4H-SiC, Va_Si center, at the k site of the Si sublattice, magnetization 3 μB (charge state -1) and 2 μB (charge state -2), metastable geometry in charge state -1 / HSE (remark: such values missed their lab check) / lattice relaxation energy in charge state -1, starting from the relaxed structure of charge state -2: 0.34 eV / Huang–Rhys factor S for relaxation in charge state -1 from the geometry of charge state -2: 4.7 / ħω_eff, charge state q = -1, along the -1/-2 configuration coordinate: 63 meV / lattice relaxation energy in charge state -2, starting from the relaxed structure of charge state -1: 0.31 eV / Huang–Rhys factor S for relaxation in charge state -2 from the geometry of charge state -1: 4.2 / ħω_eff, charge state q = -2, along the -1/-2 configuration coordinate: 66 meV